Calculated properties

formula  space group  system  theory  result
Mo3PtNi2  #65  -  SCAN  electronic density of states near the Fermi level (within about 0.2 eV) 0.853 states/eV per atom
NbNi2  #194  -2% (0001) biaxial strain  DFT-PBEsol  atomic volume 12.2 A^3/atom
Cd3Hg2ZnTe6  #8  +3% (001) biaxial strain  Stillinger-Weber (force field)  atomic volume 34.0 A^3/atom
TiNb3S4Se4  P3m1  at 4.5 GPa  r2SCAN+D3(BJ)-ATM  atomic volume 19.4 A^3/atom